{"compound": "Li3Tl", "space_group": "Fm-3m, #225", "system": "(111) biaxial strain, ε = -0.5%", "method": "r2SCAN", "lowest optical phonon at the zone centre (negative if imaginary) [cm⁻¹]": 182.9}